{"compound": "amorphous InGaZnO4 of low density (5.53 g/cm³)", "system": "Ga atom (bonded to 4 O; 3.55 Å from the defect) at interstitial H (charge -1; as H on metal; nearest metals In at 1.8 Å, In at 2.1 Å, Zn at 2.9 Å, In at 3.4 Å and In at 3.5 Å)", "method": "r²SCAN", "remark": "not checked against measurements; a learned potential made the glass; usually not the lowest form at this charge; without the cell's charged background, about 0.2 eV higher per unit of positive charge; with the core hole its sign may differ", "initial-state contribution to the Ga 1s binding energy shift from the average over Ga atoms in the defect-free film [eV]": -0.44, "initial-state Ga 1s core-level shift (CLS) from the same atom's binding energy in the pristine structure [eV]": -0.07}